With WC, we obtain for Ga3AlN2P2 (P3m1) a calculated energy of the lowest unoccupied state relative to the highest occupied state of 0.000 eV. Calculations on Sn₂TeSeO₁₀ (#5) with DFT-r2SCAN (remark: doubtful) yield a hole eff. mass (directional harmonic avg.) of 2.826 m₀. With DFT-HSE06, we obtain for a (1 1 0)-oriented surface of TlTaF₆ (#225) (10.0 Å film) a specific surface energy of 0.10 J/m². With PBEsol+D3(BJ), we obtain for InGeS₃ (#162) a c13 of 15.24 GPa, a c33 of 46.74 GPa, a c44 of 10.92 GPa and a polycrystalline Poisson's ratio ν (Hill average) of 0.271. With DFT-HSE06, we obtain for a (112̄0)-oriented surface of ordered Mg₀.₂₅Cd₀.₂₅Zn₀.₅Te (#160) (4.4 Å film) an average nearest-neighbor distance of 2.625 Å, a slab thickness d between the centres of the outermost atoms of 2.916 Å and a shortest interatomic distance of 2.578 Å. Calculations on a neutral missing Zn atom in Sc₄AgZn₂Al (#166) (32-atom cell, from the pure elements) with DFT-r2SCAN yield a formation enthalpy of 1.69 eV. Calculations on a neutral W antisite on the Mo site in ordered ZrW₀.₅Mo₁.₅ (#166) (24-atom cell, from the pure elements) with DFT-HSE06 (remark: doubtful: it includes the strain energy of another functional's geometry) yield a formation enthalpy of -0.02 eV. Calculations on KLaSSe (#160) with DFT-PBEsol yield a calculated bandgap energy of 2.29 eV.